Pd14InSb in P4/mmm, neutral In-on-Pd antisite (site 4 of 5), 32-atom cell, from the pure elements by HSE06 (remark: doubtful: it includes the strain energy of another functional's geometry) => E$_f$ -2.6 eV
Cu1 Ru4 Ti5 in P4/m, no. 83, neutral vacant Ti site (next to 8 Ru), 30-atom supercell, referenced to the pure elements by r2SCAN => E$_f$ 3.5 eV
Ru2 Sc1 Zr1 in Fm-3m, no. 225, neutral vacant Zr site, 32-atom supercell, referenced to the pure elements by r2SCAN => E$_f$ 5.9 eV
AlB2-type BaGa$_2$, neutral H in an interstitial position, Ba-rich environment, 24 atoms per supercell by LDA => E$_f$ -0.5 eV
MgSc2Al9 in P4/mmm, neutral Al-on-Mg antisite, 48-atom cell, from the pure elements by HSE06 (remark: doubtful: it includes the strain energy of another functional's geometry) => E$_f$ 0.3 eV
Br6 Pb2 Sn1 in R-3m, no. 166, neutral Pb-on-Br antisite (site 2 of 3), 36-atom supercell, referenced to the pure elements by LDA => E$_f$ 4.1 eV
Ag1 Ba2 Cu1 in P-1, no. 2, neutral C in an interstitial position, 32-atom supercell, referenced to the pure elements by PET-OMat-S (machine-learned potential) => E$_f$ 1.8 eV
Be1 Te2 Zn1 in P3m1, no. 156, neutral Zn-on-Te antisite (next to 1 Be and 3 Zn), 36-atom supercell, referenced to the pure elements by r2SCAN+D4 => E$_f$ 3.7 eV
Al4 As1 Ga4 Sb7 in P1, no. 1, neutral vacant Al site (site 3 of 4), 32-atom supercell, referenced to the pure elements by r2SCAN (remark: doubtful) => E$_f$ 2.8 eV
Bi2 S4 Sr3 Te2 in R-3m, no. 166, neutral Bi-on-Te antisite, 33-atom supercell, referenced to the pure elements by r2SCAN+D3(BJ) => E$_f$ 1.4 eV
HfPd6In in P4/mmm, neutral Pd-on-Hf antisite, 32-atom cell, from the pure elements by PBEsol+SOC => E$_f$ 4.2 eV
CuCoCr4S8 in F-43m, neutral Cu interstitial, 28-atom cell, from the pure elements by HSE06 (remark: doubtful: it includes the strain energy of another functional's geometry) => E$_f$ 0.1 eV